r2SCAN+rVV10//rev-vdW-DF2 gives Ru(C2H5)(CO)2(ads) → Ru(C2H5)(CO)(ads) + CO(ads) on Ru(10-11) (remark: the same calculation in rev-vdW-DF2 missed its lab check) an activation energy (Ea) relative to the adsorbed reactant state of 0.12 eV.